Computed values

GFN1-xTB (tight binding) gives Ga4As3P [P-43m] a bulk modulus of 60 GPa. PET-OMat-S (machine-learned potential) predicts that CFe<sub>2</sub>Ni [Cc, No. 9] has a bulk modulus of 200 GPa. PBE+D3(BJ) predicts that In2SeS [P-3m1] has a bulk modulus of 30 GPa. PET-OMAD-S (machine-learned potential) gives CMo<sub>2</sub>NTi<sub>2</sub> [I-4m2, No. 119] a bulk modulus of 186 GPa.